| Crystal | Symmetry | Case | Method | Remark | Result |
|---|---|---|---|---|---|
| α-quartz SiO2 | P3221 | F on O's site next to interstitial H, charge -1, spin 1/2, about C1 symmetry, nucleus: F with 1 Si at 1.68 Å, part of the defect, 2.79 Å from the atom with the most spin | DD-PBE0 on HSE06 geometries | this charge is never the stable one | a$_{iso}$(¹⁹F) 42.7 MHz; ¹⁹F axial hyperfine parameter (A∥ − a$_{iso}$)/2 53.3 MHz; Voronoi spin population of the atom 0.039 electrons |
| monoclinic HfO$_{2}$ | P2$_{1}$/c, monoclinic | ($\mathrm{F_{O}}$ + $\mathrm{F_{O}}$) complex, charge -1, spin 1/2, on the O site with 3 Hf at a mean 2.08 Å and the O site with 3 Hf at a mean 2.08 Å, about C1 symmetry, nucleus: F with 3 Hf at 2.23 to 2.33 Å, 1 F at 2.28 Å and 2 O at 2.53 to 2.54 Å, part of the defect, 2.23 Å from the atom with the most spin | DD-PBE0 on HSE06 geometries | - | a$_{iso}$(¹⁹F) 16.1 MHz; ¹⁹F axial hyperfine parameter (A∥ − a$_{iso}$)/2 15.2 MHz; Voronoi spin population of the atom 0.019 electrons |
| bixbyite In$_{2}$O$_{3}$ | - | ($\mathrm{F_{O}}$ + $\mathrm{V_{In}}$) complex, charge -1, spin 1/2, on the In site with 6 O at a mean 2.19 Å, about C1 symmetry, nucleus: F with 3 In at 2.21 to 2.31 Å, part of the defect, 4.61 Å from the atom with the most spin | r2SCAN on HSE06 geometries | this charge is never the stable one; in a test radical the isotropic part was over 25% off the all-electron value | a$_{iso}$(¹⁹F) -0.44 MHz; ¹⁹F axial hyperfine parameter (A∥ − a$_{iso}$)/2 0.71 MHz |
| beta-Ga2O3 | C2/m | F on O's site next to a vacancy of Ga, charge -1, spin 1/2, on the Ga site with 4 O at a mean 1.84 Å and the O site with 3 Ga at a mean 1.91 Å, about Cs symmetry, nucleus: F with 2 Ga at 1.95 to 1.96 Å, part of the defect, 6.31 Å from the atom with the most spin | r2SCAN on HSE06 geometries | in a test radical the isotropic part was over 25% off the all-electron value | a$_{iso}$(¹⁹F) 0.60 MHz; ¹⁹F axial hyperfine parameter (A∥ − a$_{iso}$)/2 -0.25 MHz |